We ran r2SCAN+rVV10 on Ag<sub>5</sub>AlS<sub>4</sub> in Cc, No. 9 and found that its net magnetic moment is 0.00 μB/atom.
We ran r²SCAN on the Y<sub>6</sub>Rh<sub>5</sub>Cu(041) surface in Cmmm, No. 65 and found that its surface energy is 1.41 J/m2.
We ran r2SCAN+U+rVV10 on Na<sub>2</sub>VO(SO<sub>4</sub>)<sub>2</sub> in Cc, No. 9 and found that its density is 2.80 g/cm³ and its energy above competing phases is 30 meV/atom.
When the (0001) surface of Cs7Sc4VS12 in P3m1 is calculated with r²SCAN, the surface energy is 0.18 J/m2.
We ran r2SCAN+rVV10 on BiAuSc<sub>2</sub>O<sub>6</sub> in Cm, No. 8 and found that its calculated least direct gap is 2.07 eV.
We ran DD-r2SCANH on CaC<sub>2</sub> in C2/m, No. 12 and found that its calculated band gap is 1.42 eV.
When Ba<sub>2</sub>Zn<sub>3</sub>Se<sub>5</sub> in Cmc2<sub>1</sub>, No. 36 is calculated with r²SCAN, the calculated band gap is 1.92 eV.
We ran r²SCAN on the PdTiF<sub>6</sub>(100) surface in Fm-3m, No. 225 and found that its ionization energy is 8.28 eV.